Calculated properties

When substitutional lead on the silver site in tetragonal MgAg$_{2}$SnS$_{4}$ in P$\bar{4}$2m, No. 111 (1 in 8) is calculated with optB88-vdW (remark: doubtful: it includes the strain energy of another functional's geometry), the substitutional energy is 0.2 eV.
We ran PBEsol on substitutional gallium on the manganese site in A-site-ordered perovskite EuCu$_{3}$Mn$_{4}$O$_{12}$ (1 in 8) (remark: not the ground state) and found that its substitutional energy is 0.0 eV.
When substitutional tellurium on the selenium site (next to 3 Hf) in trigonal Hf$_{2}$ZrS$_{4}$Se$_{2}$ in P3m1, No. 156 (1 in 8) is calculated with optB88-vdW, the substitutional energy is 0.8 eV.
We ran PBEsol on substitutional nitrogen on the carbon site in rhombohedral Ti$_{2}$RhC in R$\bar{3}$m, No. 166 (1 in 7) and found that its substitutional energy is -2.2 eV.
We ran r²SCAN on substitutional zinc on the nickel site in tetragonal Nb$_{2}$PtNi in P4/mmm, No. 123 (1 in 8) and found that its substitutional energy is 0.1 eV.
We ran vdW-DF3-opt2 on substitutional aluminum on the gallium site in hexagonal Mo$_{3}$GaSe$_{3}$ in P6$_{3}$/m, No. 176 (1 in 4) (remark: doubtful: it includes the strain energy of another functional's geometry) and found that its substitutional energy is 0.6 eV.
When Rh substituting for Fe in CoFe in Pm-3m (1 in 16) is calculated with SevenNet-l3i5 (machine-learned potential), the substitutional energy is 0.2 eV.
We ran r²SCAN on substitutional arsenic on the tellurium site (next to 2 Cu) in monoclinic YCuTe$_{2}$ in P2/m, No. 10 (1 in 16) and found that its substitutional energy is 0.8 eV.
We ran PBEsol on Al substituting for Zn (next to 1 Se and 3 Te) in HgZn3SeTe3 in Amm2 (1 in 12) and found that its substitutional energy is 0.6 eV.
When substitutional titanium on the scandium site (site 2 of 2) in rhombohedral YScO$_{3}$ in R3, No. 146 (1 in 8) is calculated with r²SCAN, the substitutional energy is 2.0 eV.
When Hg substituting for Ag in KAgF6 in R-3m (1 in 4) is calculated with LDA (remark: doubtful: it includes the strain energy of another functional's geometry), the substitutional energy is 0.5 eV.
We ran mBEEF on S substituting for As (next to 3 Al and 1 In) in In2Al4As3Sb3 in P1 (1 in 6) (remark: doubtful: it includes the strain energy of another functional's geometry) and found that its substitutional energy is 0.6 eV.
We ran HSE06 on substitutional phosphorus on the sulfur site (next to 3 Sn) in rhombohedral WSn$_{3}$S$_{4}$Se$_{4}$ in R3m, No. 160 (1 in 8) and found that its substitutional energy is 1.5 eV.
When substitutional chlorine on the sulfur site (site 1 of 7) in trigonal Nb$_{2}$Mo$_{2}$S$_{7}$Se in P3m1, No. 156 (1 in 21) is calculated with rev-vdW-DF2, the substitutional energy is -0.7 eV.
We ran PBEsol on substitutional gallium on the indium site in tetragonal Th$_{2}$Pd$_{2}$In in P4/mbm, No. 127 (1 in 6) and found that its substitutional energy is 0.1 eV.
We ran r²SCAN on substitutional iron on the manganese site in a sheet of Mn$_{2}$CoO$_{6}$ (1 in 8) and found that its substitutional energy is 1.9 eV.